Calculated properties

amorphous SiO2 with 4.1 OH per nm², reaction OH* + MeSO3H → O3SMe* + H2O (MeSO3H = methanesulfonic acid), 1.45 nm² cell, gas at 10 Pa; transition-state theory on HSE06-D3(BJ)//r2SCAN+rVV10 (remark: r2SCAN+rVV10 missed its lab check on sticking probabilities; one patch of a glass that a learned potential made; the slab has a lower form); base-10 logarithm of the per-site net rate in s⁻¹ at 150 °C, assuming no competing reactions 2.8; base-10 logarithm of the per-site net rate in s⁻¹ at 250 °C, assuming no competing reactions 2.6; base-10 logarithm of the per-site net rate in s⁻¹ at 350 °C, assuming no competing reactions 1.7; base-10 logarithm of the per-site net rate in s⁻¹ at 450 °C, assuming no competing reactions 1.0